Calculated properties

ωB97M-V//r2SCAN+rVV10 gives the reaction [C7H17NO2Si]H* + MoO2Cl2 → [C7H17NO2Si]MoO2Cl* + HCl at a full inhibitor layer of (3-aminopropyl)triethoxysilane (bound by APTES + H* → SiC7H18NO2* + C2H6O; 1.4 per nm²) on a-SiO2 with an OH site density of 4.1 sites/nm² (surface cell area 1.45 nm²) (remark: not checked against measurements; one patch of a glass that a learned potential made; the slab has a lower form) a transition-state energy relative to the separated reactants of 0.49 eV, a barrier height measured from the adsorbed state of 1.51 eV, a reaction energy from the separated reactants to the adsorbed products of -0.06 eV and an E(separated products) − E(separated reactants) of 0.28 eV.